Calculated properties

reaction Ti(C6H6)2(g) + Si2Cl6(g) + 3 H2(g) → TiSi2(s) + 2 C6H6(g) + 6 HCl(g)
functional: ωB97M-V with measured sublimation enthalpies and rev-vdW-DF2's formation energy of the solid
remark: this method missed its lab check
change in enthalpy on reaction, ΔH, at 298 K: 1.87 eV

gas-phase reaction Al(EtCp) → Al + EtCp
functional: r2SCAN-D4//PBE0-D3(BJ)
remark: not checked against measurements
molar reaction enthalpy at 298 K: 372.7 kJ/mol

the reaction SiF* + H* → HF* + Si* on Si-terminated IrSi(011) (axes b < a < c)
functional: rev-vdW-DF2
fluorine-silicon distance in the activated complex (bond being broken): 2.07 Å
forming F-H bond distance at the TS: 1.10 Å
abs(ν_imag) at the TS, rigid slab: 291 cm^-1
net Bader charge on the adsorbate in the activated complex: 0.79 e
ΔE_ZPE‡ for the forward reaction: -0.07 eV

brookite TiO2 with 1 Al for Ti and 1 Sb for Ti in 16 formula units, lowest-energy configuration found, zero stress, space group P1
functional: HSE06 on r2SCAN+rVV10 geometries
remark: not checked against measurements; the brookite cell's phonons weren't tested
calculated energy gap: 4.0 eV

RhPb intermetallic (P6/mmm)
functional: r²SCAN
remark: not checked against measurements; the lattice has imaginary phonons at 295 K in one or more functionals
Rh s-state weight in the summed PDOS at E_F: 2 %
Rh p-orbital share of the PDOS at E_F: 1 %
Rh d-state weight in the summed PDOS at E_F: 49 %
Pb s-state weight in the summed PDOS at E_F: 5 %
Pb p-orbital share of the PDOS at E_F: 43 %
Pb d-state weight in the summed PDOS at E_F: 1 %

interstitial F in a stack of orthorhombic Hf0.5Zr0.5O2 between TiN(111) electrodes, 1.1 Å from the electrode's outer plane at interface 1, 6.3×10¹³ per cm²
functional: HSE06
remark: one site in one model; run without spin
Bader electron transfer from the defect to the electrode: -0.41
fluorine Bader charge: -0.85 e

hafnium carbide (HfC) (Fm-3m), vacancy-assisted Cu migration, replacing carbon, paired with a vacancy on the C sublattice, rich limits from elemental solids or vacancy formation energy falling to zero, secondary compounds ignored
functional: RPBE on r2SCAN geometries
remark: the same calculation in r2SCAN missed its lab check; diffusion in real samples may be far faster
activation energy of diffusion with equilibrium vacancies, Hf-rich: 3.08 eV
activation energy of diffusion with equilibrium vacancies, C-rich: 4.20 eV

the reaction N2H4* → NH2NH* + H* on Mo(110) precovered with 10.7 O per nm², 1.12 nm² cell
functional: rev-vdW-DF2
remark: this method missed its lab check on clean surfaces' barriers; the layer rearranges into a lower form than its reference; the layer has a lower arrangement that the search missed; the barrier may be too high, as the path starts above the reactants' lowest state
reverse barrier height, E_b,rev, from products at infinite separation on the surface: 1.81 eV

gas-phase reaction P(NEtMe)3 + H2O → P(NEtMe)2(OH) + HNEtMe
functional: PBE0-D3(BJ)
magnitude of the imaginary frequency at the transition state: 190 cm^-1
internuclear distance of the partially broken O-H bond in the activated complex: 1.555 Å
internuclear distance of the partially broken P-N bond in the activated complex: 1.954 Å
transition-state N-H bond length (bond being formed): 1.066 Å
transition-state P-O bond length (bond being formed): 2.178 Å

dissociation step *CHC → *CH + *C on the (111) facet of NiSi terminated by both Ni and Si
functional: harmonic transition-state theory on optB88-vdW//rev-vdW-DF2
remark: the same calculation in rev-vdW-DF2 missed its lab check on barriers; the saddle has no imaginary mode on a rigid slab; the surface itself rearranges; the barrier may be too low, as DFT didn't follow the whole path
decadic logarithm of the forward rate coefficient in s⁻¹ at 200 °C: -3.2
decadic logarithm of the forward rate coefficient in s⁻¹ at 300 °C: -0.4
decadic logarithm of the forward rate coefficient in s⁻¹ at 400 °C: 1.7

Rh lattice-matched in-plane to an Cu(110) substrate
functional: GGA-PBEsol
remark: the same calculation in r2SCAN+rVV10 missed its lab check on wetting
ΔE per atom for adding monolayer 1 from unstrained bulk metal (< 0 for wetting): 0.68 eV
incremental formation energy per atom of layer 2 vs. unstrained bulk metal: 0.09 eV
incremental formation energy per atom of layer 3 vs. unstrained bulk metal: 0.25 eV
areal energy cost of depositing the first monolayer from the bulk metal (negative if favorable): 1.22 J m-2
E_b per atom at 1 ML vs. free atoms (positive = bound): 5.99 eV
overlayer-to-subsurface energy difference per atom, E_sub − E_surf, for the first ML capped by one substrate layer: -0.41 eV

the reaction HCOOH* → HCO* + OH* on Ru(10-15) precovered with 0.6 cymene per nm², 1.69 nm² cell, cymene: p-cymene
functional: RPBE//rev-vdW-DF2
remark: not checked against measurements; an adsorbed state may be short-lived; the search may have missed a lower arrangement of the layer
energy of reaction with all species adsorbed separately: -0.80 eV

the aqueous cleavage of the Si-N bond of Si(OH)3-N(SiH3)2 (a cluster model of silicon nitride) by HCl, 3 further explicit waters, etchant at 1 mol/L, its parts already together, an alternative to the lowest path found, associative path
functional: r2SCAN-D4/SMD//B3LYP-D4
remark: this method missed its lab check; ωB97M-V's Si-N barriers are far below those from measured etch rates
ΔG‡(25 °C, largest rise from reactants or any earlier minimum): 66.2 kJ/mol

gas-phase dissociative ionization e⁻ + MgEt(NH2) → Mg(NH2)⁺ + C2H5 + 2 e⁻
functional: ωB97M-V//ωB97X-D3(BJ)
remark: not checked against measurements
thermochemical onset at 0 K: 9.50 eV

Me2O adsorbed on bare Cu(111), coverage 1.14 × 10¹⁴ cm⁻², molecular state
functional: rev-vdW-DF2
min. d(O–Cu), adsorbate O to surface Cu: 2.29 Å

gaseous SiMeI2, name: diiodo(methyl)silicon
functional: ωB97M-V//ωB97X-D3(BJ)
remark: not checked against measurements
vertical ionization energy: 7.79 eV
adiabatic ionization energy: 6.90 eV
vertical electron affinity: 1.76 eV
electron affinity (adiabatic): 2.71 eV
negative-ion vertical detachment energy: 3.25 eV

amorphous In-Ga-Zn-O (In:Ga:Zn = 5:1:6), In atom (neighbours O at 2.01, 2.08, 2.19, 2.22 and 2.40 Å; nearest metal In at 3.11 Å; 6.75 Å from the defect) at an O vacancy (charge +1; the missing O was bonded to 2 In and 2 Zn; nearest metals In at 1.7 Å, In at 2.1 Å, Zn at 2.4 Å, Zn at 2.7 Å and Zn at 2.9 Å)
functional: r²SCAN
remark: not checked against measurements; a learned potential made the glass; it may ionize in a larger cell; this method's Ga and In couplings were 30 to 70% too small in two measured radicals; the isotropic part lacks core polarization; this form is never the stable one in HSE06
isotropic hyperfine constant A_iso of ¹¹⁵In: 44.5 MHz
¹¹⁵In hyperfine coupling tensor principal component (smallest in magnitude): 44.0 MHz
¹¹⁵In hyperfine coupling tensor principal component (intermediate in magnitude): 44.2 MHz
principal hyperfine parameter A_ii of ¹¹⁵In (largest in magnitude): 45.3 MHz

H-doped ZnO (P63mc, 2.78% of O sites substituted, 1.2×10²¹ cm⁻³), ordered doping, neutral 3m-symmetry centers, lattice parameters constrained to undoped r2SCAN values, excluding spin-orbit coupling
functional: HSE06 on r2SCAN geometries
remark: this method missed its lab check; another form is close in energy, and other methods may prefer it
calculated energy gap change of the dopant-free host with an equal number of excess electrons in a homogeneous neutralizing background: -0.136 eV
increase in the absorption threshold energy on adding the same number of electrons to the undoped host in jellium: 1.223 eV
optical mass of the pristine host at the same free-electron density with compensating jellium: 0.437 mₑ
unscreened plasma energy ħω_p of the undoped host at the same electron density in jellium: 1.93 eV

bare β-Si₃N₄ (0001) surface, surface Si atom (bonded to 3 N, and to Cl of the adsorbate; 0.3 Å below the adsorbate-free surface's top heavy atom) beside reacted SiH2Cl2 (split into ClH2Si (on N and Si) and Cl (on Si)), θ = 0.67 nm⁻²
functional: r2SCAN on r2SCAN+rVV10 geometries
remark: the surface is metastable, as it has a lower form; other products may be lower
Bader charge on Si in the ground state: 2.97 e
net Bader charge of the core-ionized silicon atom, core-hole charge included: 2.75 e

OH/H-terminated Si(100)-(2×1) (one of each per dimer, all OH on the same side of the dimer row), reaction OH* + BuSH → SBu* + H2O (BuSH = butanethiol), in-plane cell area 1.18 nm², pressure of the gas 10 Pa
functional: transition-state theory on HSE06-D3(BJ)//r2SCAN+rVV10
remark: r2SCAN+rVV10 missed its lab check on sticking probabilities
Arrhenius E_a of the reaction from the adsorbed state at 250 °C: 1.05 eV
log10 k_fwd (k_fwd in s⁻¹, adsorbed reactant) at 250 °C: 1.8
log10 of the rate constant of the reverse reaction in s⁻¹ at 250 °C: 1.8
log10 of the reaction probability per surface collision at 250 °C: -10.2

atomic iodine on the silicon-terminated (112) face of tetragonal MoSi₂ precovered with oxygen at 12.1 atoms/nm², surface cell area 1.24 nm²
functional: rev-vdW-DF2
remark: this method missed its lab check on clean surfaces; the surface itself rearranges; the layer has a lower arrangement that the search missed; may include a further rebuilding of the surface
E_ad (negative = bound): -2.23 eV
adsorption energy difference from the bare surface (positive if weaker): 0.49 eV

Zn(C₂H₅)Cl···Al(C₂H₅)₂Cl product complex formed by gas-phase ligand exchange between ZnCl₂ and Al(C₂H₅)₃, multiplicity = 1
functional: r2SCAN-D4//ωB97X-D3(BJ)
remark: not checked against measurements
H(298 K) − ΣH(free reactants, 298 K): -167.6 kJ/mol

gas-phase dissociation TiCl4(NCMe) → TiCl4 + MeCN, NCMe: acetonitrile
functional: ωB97M-V//ωB97X-D3(BJ)
remark: not checked against measurements
bond dissociation energy at 0 K: 0.37 eV

gas-phase reaction WCl3(NMe2)3 → WCl2(NMe2)3 + Cl
functional: r2SCAN-D4//PBE0-D3(BJ)
remark: the functionals disagree widely
bond dissociation enthalpy, ΔH_298: 304.5 kJ/mol

the aqueous cleavage of the Sb-O bond of Sb(OH)2-OSb(OH)2 (a cluster model of the native oxide of a III-V compound of Sb) by H3PO4, 3 further explicit waters, etchant at 1 mol/L, associative path
functional: PBE0-D3(BJ)/SMD//B3LYP-D4
remark: this method missed its lab check
ΔG‡(25 °C, largest rise from reactants or any earlier minimum): 11.4 kJ/mol
decadic logarithm of the Eyring–Polanyi rate per bond in s⁻¹ at 25 °C with etchant at 1 mol dm⁻³: 10.8

a-InGaZnO₄ model prepared by cooling at 3 K/ps, Zn atom (neighbours O at 1.94, 1.99 and 2.01 Å; H at 1.69 Å; nearest metal Zn at 2.88 Å; 1.69 Å from the defect) at interstitial H (charge -1; as H on metal; nearest metals Zn at 1.7 Å, Zn at 1.9 Å, In at 2.2 Å, Ga at 2.7 Å and Ga at 3.1 Å)
functional: r²SCAN
remark: not checked against measurements; a learned potential made the glass; usually not the lowest form at this charge; includes a lasting rearrangement of the glass; without the cell's charged background, about 0.2 eV higher per unit of positive charge; with the core hole its sign may differ
initial-state Zn 1s core-level binding energy shift relative to the Zn average in the defect-free film: 0.47 eV
defect-induced initial-state shift in the Zn 1s binding energy of the same atom: 0.45 eV

3C-CSi (F-43m), Ir_Si defect, charge +1, defect conc. 1E20 cm-3, w/o free-carrier scattering
functional: HSE06 (partly with r2SCAN force constants) + T-matrix and Boltzmann transport
remark: the same calculation in r2SCAN missed its lab check on dopants that give free carriers; from a small supercell, whose images affect the defect strongly
κ_L (300 K, defect mass perturbation only): 178 W/mK

amorphous Ta2O5 with 4.7 OH per nm², reaction O-H* + AlEt3 → O-AlEt2* + C2H6 (first ligand exchange), 1.27 nm² cell
functional: transition-state theory on r2SCAN+rVV10
remark: this method missed its lab check on barriers; one patch of a glass that a learned potential made
lg(k/s⁻¹), adsorbed state → TS, at 100 °C: 8.8
lg(k/s⁻¹), adsorbed state → TS, at 200 °C: 9.4
lg(k/s⁻¹), adsorbed state → TS, at 300 °C: 9.7
lg(k/s⁻¹), adsorbed state → TS, at 400 °C: 10.0

amorphous In-Ga-Zn oxide (In:Ga:Zn = 10:1:1), In atom (bonded to 5 O and 1 H; to 5 O without the defect; 1.98 Å from the defect) at interstitial H (charge -1; as H on metal; nearest metals In at 1.9 Å, In at 2.0 Å, Ga at 2.8 Å, Ga at 3.0 Å and In at 3.1 Å)
functional: HSE06 on r2SCAN geometries
remark: such values missed their lab check, which had only other elements; a learned potential made the glass; usually not the lowest form at this charge
¹¹⁵In nuclear quadrupole coupling constant (C_Q): 179 MHz

amorphous In-Ga-Zn-O (In:Ga:Zn = 2:2:1), O atom (bonded to 3 In and 1 Ga at 2.02 to 2.46 Å), pristine, quenched model 5
functional: LAK on r2SCAN geometries
remark: such values missed their lab check; a learned potential made the glass
¹⁷O QCC (C_Q): 2.74 MHz

tantalum phosphide (TaP) (I4₁md), freestanding [110]-oriented nanowire, 0.41 nm in diameter,, 4 atoms per unit cell, composition Ta₂P₂
functional: PBEsol on rescaled r2SCAN geometries
Fermi-level DOS per atom: 0.549 states/(eV atom)

dissociative electron ionisation of an isolated NbF₅(C₂H₄) molecule into NbF₅⁺, neutral C₂H₄ and 2 outgoing electrons
functional: B2GP-PLYP-D3(BJ)//ωB97X-D3(BJ)
remark: not checked against measurements
thermochemical onset at 0 K: 13.61 eV